Task: estimate the DFT-HSE06 result for ScCu2GaO4 (space group #164) (+1.6% uniaxial strain along [0001]).
Answer: calculated band gap 2.5 eV

Q: What does B3LYP give for Cs2NaBiBr6 (space group #225)?
A: The calculated band gap is 4.3 eV.

Q: What does GW (G0W0 from PBE) give for ordered In0.5Ga0.5P (space group #156)?
A: The calculated band gap is 1.4 eV.
Experimentally, In0.5Ga0.5P (alloy, F-43m) has a band gap of 1.9 eV (298 K, direct, random alloy (disordered Ga/In)).

Task: estimate the HSE06@PBE result for Rh2O3(II)-type indium sesquioxide.
Answer: calculated band gap 2.4 eV
Experimentally, In2O3 (cubic, Ia-3) has a band gap of 2.8 eV (direct).

Task: estimate the PBE0@PBE result for beta-TaNO (-3.6% uniaxial strain along [001], other dimensions held).
Answer: calculated band gap 3.8 eV
When unstrained TaNO (P21/c) is measured, the band gap is 2.5 eV (approximate value).

Q: What does HSE06@PBE give for a sheet of WTe2?
A: The calculated band gap is 1.4 eV.

Task: estimate the r2SCAN+rVV10 result for MgSnO2 (space group P4mm).
Answer: calculated band gap 1.8 eV

Q: What does HSE03 give for an atomically thin sheet of TiSn2S6?
A: The calculated band gap is 1.2 eV.

Q: What does DFT-PBE give for ZnAl2P2I2 (space group #5) (+1% biaxial strain in the (001) plane)?
A: The calculated band gap is 1.1 eV.

Task: estimate the DFT (LDA) result for Ti2P4Te (space group P-6m2).
Answer: calculated band gap 0.0 eV

Q: What does DFT-PBEsol give for L1₂-ordered AgPt3 (-4.5% uniaxial strain along [001])?
A: The calculated band gap is 0.0 eV.

Q: What does GLLB-SC give for InScO3 (space group P63/mmc) (+1.5% biaxial strain in the (0001) plane, other dimensions held)?
A: The calculated band gap is 4.5 eV.

Task: estimate the DFT-PBEsol result for Re2ZnAl (space group #123).
Answer: calculated band gap 0.0 eV

Task: estimate the PBE+D3(BJ) result for SiGeN2F2 (space group #65) (at 3 GPa).
Answer: calculated band gap 1.3 eV

Task: estimate the DFT-HSE06 result for Sc2H3P3O9 (space group #176) (+0.75% biaxial strain in the (0001) plane).
Answer: calculated band gap 6.6 eV

Task: estimate the DFT-r2SCAN result for Hf3VO8 (space group Pmmm) (remark: doubtful: so small a gap may close between the k-points).
Answer: calculated band gap 0.1 eV

Task: estimate the HSE06@PBE result for defect chalcopyrite cadmium gallium telluride (-0.75% uniaxial strain along [001]).
Answer: calculated band gap 1.7 eV

Task: estimate the PBE+SOC result for a sheet of MoO3 (+0.75% biaxial strain in its plane).
Answer: calculated band gap 1.7 eV

Task: estimate the DFT-PBE result for GaVC2 (space group R3m).
Answer: calculated band gap 0.6 eV

Task: estimate the AM05 result for HfWTi2Si4 (space group #6) (+1.6% uniaxial strain along [100]).
Answer: calculated band gap 0.0 eV

Q: What does rSCAN give for GdPt4In (space group #216) (+0.75% biaxial strain in the (001) plane)?
A: The calculated band gap is 0.0 eV.

Q: What does GW (G0W0 from PBE) give for h-boron nitride (space group #194)?
A: The calculated band gap is 5.0 eV.
In the lab, it shows a band gap of 5.8 eV (hexagonal, 298 K).

Task: estimate the PBE+D3(BJ) result for NbW3Se8 (space group Imm2) (-1.5% uniaxial strain along [001]).
Answer: calculated band gap 0.0 eV

Task: estimate the WC result for IrCu6Al (space group #166).
Answer: calculated band gap 0.0 eV